First-principles data

| Compound | Method | Remark | Result |
|---|---|---|---|
| FeZrCo glass (atomic ratio Fe:Zr:Co = 68:20:12) | r2SCAN | a learned potential made the glass | mass density ρm 7.54 g/cc |
| Bi25.9Al9.9Zn5.3O58.9 glass | r2SCAN+rVV10 | a learned potential made the glass | harmonic heat capacity at 100 K 0.145 J/g·K; harmonic heat capacity at 150 K 0.197 J/g·K; harmonic heat capacity at 200 K 0.235 J/g·K; harmonic heat capacity at 250 K 0.264 J/g·K; harmonic heat capacity at 300 K 0.285 J/g·K; harmonic heat capacity at 400 K 0.311 J/g·K |